Calculated properties

Ge3Si7 (space group Imm2), +1.6% biaxial strain in the (001) plane, other dimensions held by PBEsol => theoretical band gap 0.29 eV [measured: Si0.7Ge0.3 (alloy, amorphous): optical gap 1.5 eV (film, hydrogenated (a-SiGe:H), Tauc plot)]
tin iron niobium oxide (Sn2FeNbO6) (space group P4/mmm) by PBE => density of states within about 0.2 eV of the Fermi level 0.245 states/eV per atom, spin polarisation near the Fermi level -43.23 %, largest spin moment on one atom 3.553 μB
Ga4SeS3 (space group P3m1), +1.2% biaxial strain in the (0001) plane by PBE+D3(BJ) => hole mass (harmonic mean over directions) 0.319 m_e, energy relative to the unstrained cell 2.249 meV/atom, mean in-plane stress, positive in tension 1.457 GPa
lanthanum scandium nitride (La3Sc2N5) (space group C2/m) by PBEsol => lattice constant a 11.78 Å, lattice constant b 3.468 Å, lattice constant c 8.594 Å, density 6.261 g/cm³, mean distance to the nearest neighbour 2.338 Å, β of the conventional cell 119.4 °
zinc hafnium oxide (ZnHfO3) (space group R3c) by PET-MAD-S 1.6 (machine-learned potential) => lowest optical phonon at the zone centre (negative if imaginary) 75.37 cm⁻¹
Cs2SeBr6 (space group Fm-3m) by r2SCAN => bulk modulus 12 GPa
zirconium titanium oxide (ZrTi3O8) (space group C222), -1.2% biaxial strain in the (100) plane by rigid-ion Morse (force field) => volume 12.0 Å³/atom
tin silicide (SnSi5) (space group Imm2) by GFN1-xTB (tight binding) => shear modulus (Hill average) 39.18 GPa, Young's modulus (Hill average) 101.8 GPa
Ga2TeSe (space group Cm) by PBE+D3(BJ) => volume 27.3 Å³/atom
aluminum phosphide (AlP) (space group R-3m) by PET-OMat-S+D3(BJ) (machine-learned potential) => volume 20.8 Å³/atom
Mg2HgS2Se (space group Imm2) by PBE => theoretical band gap 1.42 eV
Zr2MgN3Cl (space group P4/mmm) by PBEsol (remark: doubtful) => density of states within about 0.2 eV of the Fermi level 0.133 states/eV per atom